DFT results

compound	case	method	remark	mean density of states in a window of roughly ±0.4 eV centred on EF [states/eV per atom]
SnSb3Te6	I incorporated on the Te sublattice (I_Te) (site 3 of 6) in a sheet, substitution level 1/12	BEEF-vdW	doubtful	0.352